[r2SCAN meta-GGA] non-crystalline InGaZnO4, O atom (bonded to 1 In and 3 Ga; 2.75 Å from the defect) at an O vacancy holding one H (charge -1; as H on metal; the missing O was bonded to 1 In, 1 Ga and 1 Zn; nearest metals In at 1.9 Å, Ga at 2.1 Å, Zn at 2.1 Å, Ga at 2.8 Å and Ga at 3.2 Å) (remark: such values missed their lab check; a learned potential made the glass; it may ionize in a larger cell; metals trap two of the electrons, and in HSE06 such forms are almost never as stable as charge +1): ¹⁷O quadrupolar coupling constant C_Q = 2.53 MHz, electric field gradient asymmetry parameter = 0.41